First-principles data

formula & space group & functional & lowest optical phonon at the zone centre (negative if imaginary) [cm⁻¹] \\
\hline
tetragonal Ag$_2$Hg$_2$TiS$_4$ & I$\bar{4}$2m & DFT (r2SCAN) & -58.64 \\